Cs4Ge2S7 (C2/c) by r²SCAN+rVV10 => average Bader volume per Cs atom 38.7 Å^3, average Bader volume per Ge atom 13.4 Å^3, average Bader volume per S atom 34.1 Å^3